Calculations on Sr3Bi2S6 in R-3m with MACE-MPA-0+D3(BJ) (machine-learned potential) (remark: without LO-TO splitting) yield a top zone-centre optical mode of 285 cm^-1.
With MACE-MPA-0 (machine-learned potential), we obtain for Hf4WN4 in I4/m (remark: without LO-TO splitting) a top zone-centre optical mode of 509 cm^-1.
Calculations on Ba3CaSe4 in P4/mmm with LDA (remark: without LO-TO splitting) yield a top zone-centre optical mode of 197 cm^-1.
With PBEsol, we obtain for Fe3SnCd2 in P4/mmm (remark: without LO-TO splitting) a top zone-centre optical mode of 214 cm^-1.